Simulation summary

| compound | space group | case | functional | remark | result |
|---|---|---|---|---|---|
| w-CoO(0001) with a bridging OH density of 5.7 × 10¹⁴ cm⁻² (Co native oxide model) | - | reaction Ru(tmm)(CO)3 → C7H5O3Ru* + H* (by C-H scission, and then H2O leaves to the gas; Ru(tmm)(CO)3 = tricarbonyl(trimethylenemethane)ruthenium) at a full inhibitor layer of acetylacetone (enol) (bound by Hacac + OH* → C5H7O2* + H2O; 2.8 per nm²), less one molecule per cell,, lateral cell area 1.40 nm², under 10 Pa of gas | transition-state theory on r2SCAN+rVV10 | not checked against measurements; an unconfirmed saddle; other bonds change too; with estimated vibrations | log10(net TOF / s⁻¹) at 150 °C, without competing reactions -5.8; log10(net TOF / s⁻¹) at 250 °C, without competing reactions -4.1; log10(net TOF / s⁻¹) at 350 °C, without competing reactions -3.0 |
| surface reaction CHOH* → HCO* + H* on the Ni-terminated δ-Ni₂Si(100) surface (axes b < a < c) | - | - | r2SCAN+rVV10//rev-vdW-DF2 | the same calculation in rev-vdW-DF2 missed its lab check | activation energy from the adsorbed reactant 0.63 eV |
| monoclinic hafnium oxide | P2₁/c | substitutional La impurity at the Hf site adjacent to an O vacancy, charge +2, spin 1/2, on the O site with 3 Hf at a mean 2.08 Å, about C1 symmetry, nucleus: Hf with 7 O at 2.03 to 2.59 Å, 2.59 Å from the atom with the most spin | r2SCAN on HSE06 geometries | - | local spin population from Voronoi analysis -0.003 electrons |
| gaseous Pt(acac)2 | - | acac: acetylacetonato | ωB97M-V//PBE0-D3(BJ) | - | ground-state spin multiplicity (2S+1) 1 |